Computed values

| formula | case | method | remark | result |
|---|---|---|---|---|
| amorphous InGaZnO4 of low density (5.53 g/cm³) | Ga atom (bonded to 4 O at 1.81 to 1.93 Å), defect-free, quenched sample 7 | HSE06 on r2SCAN geometries | such values missed their lab check; a learned potential made the glass | ⁷¹Ga quadrupolar coupling constant C_Q 20.2 MHz |
| interstitial H in amorphous In-Ga-Zn oxide (In:Ga:Zn = 2:1:2) | - | HISS | a learned potential made the glass; not checked against measurements | sample-to-sample standard deviation of the transition level ε(+1/-1) between the lowest-energy sites of the respective charge states, with only the hydride counted at q = -1 0.09 eV |
| first intermediate in HF-induced Si–O bond rupture in water for a Si(OSiH₃)₂(OH)–OH cluster representing SiO₂ | 3 further explicit waters, etchant at 1 mol/L, associative path; at this point: adduct | ωB97M-V/SMD//B3LYP-D4 | - | Si-O WBO (bond to leaving group) 0.68; IAO partial charge of the central Si 1.91 e; q_IAO(leaving O) -0.87 e; Wiberg bond order of the new Si–F bond 0.48 |
| reaction SnFCl₂(g) + e⁻ → SnFCl⁺(g) + Cl⁻(g) + e⁻ | - | r2SCAN-D4//ωB97X-D3(BJ) | not checked against measurements | thermochemical threshold at 0 K 8.62 eV |
| clean Ru(0001) | C atom (in C12H13Ru; bonded to 2 H and 2 C; one of 2 alike) of reacted (benzene)(1,3-cyclohexadiene)ruthenium (split into C12H13Ru (on Ru) and H (on Ru)), 0.99 nm⁻² coverage | r2SCAN ΔSCF on r2SCAN+rVV10 geometries | not checked against measurements; other products may be lower | initial-state part of the C 1s shift (relative to C bonded to 2 H and 2 C in gaseous Ru(C6H6)(chd), after adding the adsorbate-free surface's work function) 1.91 eV |
| amorphous HfO₂ with 6.7×10¹⁴ F atoms/cm² | ligand transfer F* + Hhfac → hfac* + HF, which hands hfac to a top Hf atom (originally bonded to 5 F and 1 O), A = 1.19 nm² per surface cell | ωB97M-V//r2SCAN+rVV10 | r2SCAN+rVV10 missed its lab check on barriers; a higher saddle may lie on the way; a lower path may exist; one patch of a glass that a learned potential made; the barrier may be largely the molecule's release from another site; the surface is metastable, as it has a lower form | barrier height measured from the adsorbed state 1.12 eV; transition-state energy vs. reactants at infinite separation -0.34 eV; reverse activation energy from the adsorbed products 0.13 eV; effective barrier including desorption, defined as the largest rise from any state to a later state 1.12 eV |
| H-terminated Si(100)-(2×1) (one H per dimer atom) | band of the bend of SiH bonded to three Si (4 modes per cell) at the reacting site before the step Si-H* + MoO2Cl2 → Si-MoO2Cl* + HCl, A_cell = 1.2 nm² | rev-vdW-DF2 | - | intensity-weighted average harmonic wavenumber 592 cm⁻¹ |
| indium gallium oxide (amorphous, 1 In per 5 Ga) | O atom (neighbours Ga at 1.90 Å (which has 4 O), Ga at 1.93 Å (4 O), Ga at 1.98 Å (4 O); 3.88 Å from the defect) at an O vacancy (charge +2; the missing O was bonded to 3 Ga; nearest metals Ga at 2.0 Å, Ga at 2.1 Å, Ga at 2.5 Å, In at 3.0 Å and Ga at 3.3 Å) | HSE06 ΔSCF on r2SCAN geometries | not checked against measurements; a learned potential made the glass; without the cell's charged background, about 0.2 eV higher per unit of positive charge | O 1s core-level binding energy shift relative to the O average in the defect-free film 0.70 eV |
| a-InGaZnO (In:Ga:Zn = 4:1:1) | O atom (bonded to 3 In and 1 Zn; 2.60 Å from the defect) at an O vacancy holding one H (charge -1; as H on metal; the missing O was bonded to 2 In, 1 Ga and 1 Zn; nearest metals Zn at 1.8 Å, In at 1.8 Å, Zn at 2.5 Å, In at 2.7 Å and In at 3.5 Å) | r²SCAN | such values missed their lab check; a learned potential made the glass; it may ionize in a larger cell; metals trap two of the electrons, and in HSE06 such forms are almost never as stable as charge +1 | ¹⁷O NMR quadrupolar coupling parameter C_Q -3.22 MHz; asymmetry ηQ of the quadrupole coupling tensor 0.62 |
| indium zinc oxide (amorphous, 1 In per 2 Zn) | O atom (bonded to 1 In and 3 Zn at 1.94 to 2.17 Å), quenched structure 2, no defects | r2SCAN with semicore states | such values missed their lab check; a learned potential made the glass | ¹⁷O NMR quadrupolar coupling parameter C_Q 1.52 MHz |
| Chevrel LiMo₆S₈ | geometry optimized at the r²SCAN level | LAK + Boltzmann transport with a constant mean free path | the same calculation in r2SCAN missed its lab check | Hall carrier concentration nH at 295 K (from the magnitude of the mean RH) 5.98 ×10²² cm⁻³; Hall mobility per nm of mean free path at 295 K 0.315 cm² V⁻¹ s⁻¹ |
| surface reaction CH₃C(O)CHC(CH₂)O_ads → CH₃CCHC(CH₂)O_ads + O_ads on CoAl(110), Al/Co termination | - | harmonic transition-state theory on r2SCAN+rVV10//rev-vdW-DF2 | the same calculation in rev-vdW-DF2 missed its lab check on barriers; the program warned about an electronic state; the slab's lower magnetic state isn't used | log10 of the forward rate coefficient in s⁻¹ at 200 °C 5.4; log10 of the forward rate coefficient in s⁻¹ at 300 °C 6.8; log10 of the forward rate coefficient in s⁻¹ at 400 °C 7.7; log10 of the reverse rate constant in s⁻¹ at 300 °C, per site at unit coverages 2.0 |